Calculated properties

crystal	space group	functional	magnetic moment per atom [μ_B/atom]
tetragonal Y2NbRu2Os	P4/mmm, #123	DFT (PBEsol)	0.00